## wurtzite CdSe in P63mc, interstitial Ag, in the growth that favours it most, with chemical potentials relative to the elements of 0 eV for Ag
r2SCAN+rVV10 with HSE06 band edges results
remark: a lower state may be missing; not checked against measurements
formation energy at the VBM for charge state +1: -0.24 eV
formation energy for EF in the middle of the band gap: 0.55 eV

## GaAlSb2 in P-4m2, tetragonal, interstitial Na (Na_i), chemically ordered alloy, growth conditions giving the lowest formation energy, Δμ(Na) = -0.78 eV with respect to elemental Na
r2SCAN+rVV10 with HSE06 band edges + a hydrogenic model with r2SCAN's band mass results
remark: a lower state may be missing; not checked against measurements
formation energy at the VBM for charge state 0: 1.31 eV

## cristobalite-like germanium diselenide in I-42d, tetragonal, interstitial P (P_i), under the most favourable growth conditions for the dopant, Δμ_P = 0 eV relative to the elemental phase
r2SCAN+rVV10 with HSE06 band edges results
remark: a lower state may be missing; an unsure finite-size correction; not checked against measurements
formation energy at the VBM for charge state +3: 0.73 eV

## Si2CN4 (silicon carbodiimide nitride) in Aea2, orthorhombic, Ru incorporated on the Si sublattice (RuSi), μ_Ru = 0 eV and μ_Si = -2.98 eV, referenced to the elements
r2SCAN with HSE06 band edges results
remark: the host itself is unstable; the chemical potentials are unsure; an unsure finite-size correction; not checked against measurements
formation energy at the VBM for charge state -3: 15.92 eV
formation energy at the VBM for charge state -4: 22.24 eV

## rhombohedral BTO in R3m, rhombohedral, Y incorporated on the Ba sublattice (YBa), chemical potentials referenced to the elemental phases
HSE06 hybrid DFT results
remark: not converged with the cell's size; a hybrid suits this metal reservoir poorly; not checked against measurements
formation energy at the VBM for charge state 0: -0.20 eV

## Zn2SnO4 in P4122, B on Sn's site, with the pure elements as reservoirs
HSE06 hybrid DFT results
remark: not converged with the cell's size; not checked against measurements
formation energy at the VBM for charge state +3: -1.35 eV

## B-Nb2O5 in C2/c, interstitial Ag, in the growth that favours it most, with chemical potentials relative to the elements of 0 eV for Ag
r2SCAN with HSE06 band edges results
remark: a lower state may be missing; not checked against measurements
formation energy at the VBM for charge state +3: -3.82 eV
formation energy at the VBM for charge state +2: -2.44 eV
formation energy at the VBM for charge state +1: -0.96 eV
formation energy for EF in the middle of the band gap: 1.07 eV

## ZrSiO4 in I41/amd, Ir on Si's site, with the pure elements as reservoirs
HSE06 hybrid DFT results
remark: a hybrid suits this metal reservoir poorly; not checked against measurements
formation energy at the VBM for charge state -1: 13.69 eV
formation energy at the VBM for charge state -2: 18.52 eV
formation energy at the VBM for charge state -3: 23.58 eV
formation energy at the VBM for charge state -4: 28.94 eV

## luzonite-type Ga3AlAs4, In incorporated on the Al sublattice (InAl), atomically ordered alloy, growth limit most favourable to defect formation, indium and aluminum chemical potentials of 0 and -0.47 eV, respectively, measured from the elements
r2SCAN with HSE06 band edges results
remark: not checked against measurements
formation energy at the VBM for charge state 0: 0.17 eV
formation energy for EF in the middle of the band gap: 0.17 eV

## C-type dysprosia, interstitial Ar (Ar_i), under the most favourable growth conditions for the dopant, Δμ_Ar = 0 eV relative to the elemental phase
r2SCAN with HSE06 band edges results
remark: a lower state may be missing; the guest's 4f shell is frozen; not checked against measurements
formation energy at the VBM for charge state 0: 4.10 eV
formation energy at the VBM for charge state -1: 9.31 eV
formation energy at the VBM for charge state -2: 14.88 eV
formation energy for EF in the middle of the band gap: 4.10 eV

## ceria (cerium dioxide), interstitial Pt (Pt_i), under the most favourable growth conditions for the dopant, Δμ_Pt = 0 eV relative to the elemental phase
r2SCAN with HSE06 band edges results
remark: a lower state may be missing; not checked against measurements
formation energy at the VBM for charge state +3: -1.86 eV
formation energy at the VBM for charge state +2: -0.34 eV
formation energy for EF in the middle of the band gap: 3.29 eV

## YAl3N4 in Cm, monoclinic, K incorporated on the Y sublattice (KY), atomically ordered alloy, growth limit most favourable to defect formation, potassium and yttrium chemical potentials of 0 and -2.89 eV, respectively, measured from the elements
r2SCAN with HSE06 band edges results
remark: the host itself is unstable; the chemical potentials are unsure; not checked against measurements
formation energy at the VBM for charge state +3: 1.99 eV
formation energy at the VBM for charge state +1: 3.79 eV
formation energy at the VBM for charge state 0: 4.93 eV
formation energy at the VBM for charge state -1: 6.47 eV
formation energy at the VBM for charge state -2: 8.46 eV
formation energy for EF in the middle of the band gap: 4.62 eV

## 2H-molybdenum ditelluride in P63/mmc, hexagonal, Pd incorporated on the Mo sublattice (PdMo), best-case growth conditions for incorporation, μ_Pd = -0.45 eV and μ_Mo = -0.32 eV with the elemental standard states as zero
r2SCAN+rVV10 with HSE06 band edges results
remark: not checked against measurements
formation energy at the VBM for charge state +1: 1.50 eV
formation energy at the VBM for charge state 0: 2.02 eV
formation energy at the VBM for charge state -1: 2.90 eV
formation energy for EF in the middle of the band gap: 2.02 eV

## BN (boron nitride) in F-43m, cubic, interstitial Mn (Mn_i), under the most favourable growth conditions for the dopant, Δμ_Mn = -0.11 eV relative to the elemental phase
r2SCAN with HSE06 band edges results
remark: a lower state may be missing; an unsure finite-size correction; not checked against measurements
formation energy at the VBM for charge state +3: 8.41 eV
formation energy at the VBM for charge state +2: 8.05 eV

## MgZnSe2 in P-4m2, tetragonal, interstitial Na (Na_i), chemically ordered alloy, growth conditions giving the lowest formation energy, Δμ(Na) = -1.12 eV with respect to elemental Na
r2SCAN+rVV10 with HSE06 band edges results
remark: a lower state may be missing; not checked against measurements
formation energy at the VBM for charge state +1: -0.75 eV
formation energy for EF in the middle of the band gap: 0.72 eV

## Ga7AlAs8 in F-43m, cubic, Bi incorporated on the Ga sublattice (BiGa), chemically ordered alloy, host site 4a with 4-fold As coordination, d_avg = 2.46 Å, in the growth limit that most favors the defect, μ_Bi = 0 eV and μ_Ga = -0.85 eV vs. the elements
r2SCAN with HSE06 band edges results
remark: not checked against measurements
formation energy at the VBM for charge state +2: 0.67 eV
formation energy at the VBM for charge state +1: 0.96 eV
formation energy at the VBM for charge state 0: 1.79 eV
formation energy at the VBM for charge state -1: 3.89 eV
formation energy for EF in the middle of the band gap: 1.70 eV

## 2H-WS2 in P63/mmc, C on W's site, in the growth that favours it most, with chemical potentials relative to the elements of 0 eV for C and -2.74 eV for W
r2SCAN+rVV10 with HSE06 band edges results
remark: the defect may not keep this charge in a larger cell; an unsure finite-size correction; not checked against measurements
formation energy at the VBM for charge state -4: 11.00 eV

## zinc-blende aluminum antimonide, Pt incorporated on the Al sublattice (PtAl), best-case growth conditions for incorporation, μ_Pt = -1.91 eV and μ_Al = -0.48 eV with the elemental standard states as zero
r2SCAN+rVV10 with HSE06 band edges results
remark: not checked against measurements
formation energy at the VBM for charge state +1: 2.74 eV
formation energy at the VBM for charge state 0: 3.16 eV
formation energy at the VBM for charge state -1: 4.00 eV
formation energy at the VBM for charge state -2: 5.34 eV
formation energy at the VBM for charge state -3: 7.13 eV
formation energy for EF in the middle of the band gap: 3.12 eV

## tausonite (STO), Se incorporated on the O sublattice (SeO), best-case growth conditions for incorporation, μ_Se = 0 eV and μ_O = -2.54 eV with the elemental standard states as zero
r2SCAN with HSE06 band edges results
remark: not checked against measurements
formation energy at the VBM for charge state +4: -2.23 eV
formation energy at the VBM for charge state +3: -0.47 eV
formation energy at the VBM for charge state +2: 0.44 eV
formation energy at the VBM for charge state +1: 2.32 eV
formation energy at the VBM for charge state 0: 3.52 eV
formation energy for EF in the middle of the band gap: 3.52 eV

## Al2SbAs in P-4m2, tetragonal, C incorporated on the Al sublattice (CAl), atomically ordered alloy, growth limit most favourable to defect formation, carbon and aluminum chemical potentials of 0 and -0.48 eV, respectively, measured from the elements
r2SCAN+rVV10 with HSE06 band edges results
remark: not checked against measurements
formation energy at the VBM for charge state +1: 3.77 eV
formation energy at the VBM for charge state 0: 4.58 eV
formation energy at the VBM for charge state -1: 5.75 eV
formation energy for EF in the middle of the band gap: 4.44 eV

## GeAsSe in Pnna, interstitial Si, in the growth that favours it most, with chemical potentials relative to the elements of -0.51 eV for Si
r2SCAN+rVV10 with HSE06 band edges results
remark: a lower state may be missing; not checked against measurements
formation energy at the VBM for charge state -1: 4.23 eV
formation energy at the VBM for charge state -2: 5.87 eV

## Pb2ZrTiO6 (PZT 50/50) in R3m, rhombohedral, Ir incorporated on the Ti sublattice (IrTi), best-case growth conditions for incorporation, μ_Ir = 0 eV and μ_Ti = -7.22 eV with the elemental standard states as zero
r2SCAN with HSE06 band edges results
remark: an unsure finite-size correction; not checked against measurements
formation energy at the VBM for charge state +5: -2.43 eV

## HfZrO4 in Cmmm, Ce on Zr's site, in the growth that favours it most, with chemical potentials relative to the elements of -8.97 eV for Ce and -9.04 eV for Zr
r2SCAN with HSE06 band edges results
remark: the host itself is unstable; the chemical potentials are unsure; not checked against measurements
formation energy at the VBM for charge state 0: 0.81 eV
formation energy at the VBM for charge state -1: 4.40 eV
formation energy for EF in the middle of the band gap: 0.81 eV

## rock-salt lead(II) sulfide, Pt incorporated on the Pb sublattice (PtPb), best-case growth conditions for incorporation, μ_Pt = -0.14 eV and μ_Pb = -0.44 eV with the elemental standard states as zero
r2SCAN+rVV10 with HSE06 band edges results
remark: not checked against measurements
formation energy at the VBM for charge state +2: 1.58 eV
formation energy at the VBM for charge state +1: 1.84 eV
formation energy at the VBM for charge state 0: 1.85 eV
formation energy at the VBM for charge state -2: 2.55 eV
formation energy for EF in the middle of the band gap: 1.75 eV

## InAl3As4 in P-43m, cubic, Mg incorporated on the In sublattice (MgIn), atomically ordered alloy, growth limit most favourable to defect formation, magnesium and indium chemical potentials of -1.28 and -0.72 eV, respectively, measured from the elements
r2SCAN with HSE06 band edges results
remark: not checked against measurements
formation energy at the VBM for charge state -1: 1.31 eV
formation energy for EF in the middle of the band gap: 0.24 eV

## Ga3AlP4 in P-43m, Ge on P's site, an ordered alloy, in the growth that favours it most, with chemical potentials relative to the elements of 0 eV for Ge and -1.05 eV for P
r2SCAN with HSE06 band edges results
remark: not checked against measurements
formation energy at the VBM for charge state +1: 0.97 eV
formation energy at the VBM for charge state 0: 1.18 eV
formation energy at the VBM for charge state -1: 1.72 eV
formation energy for EF in the middle of the band gap: 0.57 eV

## Bi3SbTe6 in R-3m, rhombohedral, interstitial B (B_i), chemically ordered alloy, growth conditions giving the lowest formation energy, Δμ(B) = 0 eV with respect to elemental B
r2SCAN+rVV10 with HSE06 band edges + a hydrogenic model with r2SCAN's band mass results
remark: a lower state may be missing; not checked against measurements
formation energy at the VBM for charge state 0: 2.49 eV

## magnesium aluminum oxide spinel in Fd-3m, cubic, interstitial W (W_i), chemical potentials referenced to the elemental phases
HSE06 hybrid DFT results
remark: a lower state may be missing; the guest may have taken a host atom's site; an unsure finite-size correction; a hybrid suits this metal reservoir poorly; not checked against measurements
formation energy at the VBM for charge state +6: -8.37 eV

## Ge4SeS3 in P-1, triclinic, Si incorporated on the Se sublattice (SiSe), atomically ordered alloy, growth limit most favourable to defect formation, silicon and selenium chemical potentials of -1.06 and -0.48 eV, respectively, measured from the elements
r2SCAN+rVV10 with HSE06 band edges results
remark: not checked against measurements
formation energy at the VBM for charge state +4: 2.56 eV
formation energy at the VBM for charge state +3: 2.92 eV
formation energy at the VBM for charge state +2: 2.68 eV
formation energy at the VBM for charge state +1: 2.87 eV
formation energy at the VBM for charge state 0: 3.19 eV
formation energy at the VBM for charge state -2: 4.43 eV

## InAl3P4 in P-43m, cubic, Ca incorporated on the In sublattice (CaIn), atomically ordered alloy, growth limit most favourable to defect formation, calcium and indium chemical potentials of -2.4 and -0.52 eV, respectively, measured from the elements
r2SCAN with HSE06 band edges results
remark: not checked against measurements
formation energy at the VBM for charge state -1: 3.23 eV
formation energy for EF in the middle of the band gap: 2.03 eV

## alpha-gallium(III) oxide, interstitial Au (Au_i), under the most favourable growth conditions for the dopant, Δμ_Au = 0 eV relative to the elemental phase
r2SCAN with HSE06 band edges results
remark: a lower state may be missing; the guest may have taken a host atom's site; not checked against measurements
formation energy at the VBM for charge state +2: 2.27 eV

## hafnon (hafnium orthosilicate), Ir incorporated on the Si sublattice (IrSi), chemical potentials referenced to the elemental phases
HSE06 hybrid DFT results
remark: an unsure finite-size correction; a hybrid suits this metal reservoir poorly; not checked against measurements
formation energy at the VBM for charge state -5: 35.79 eV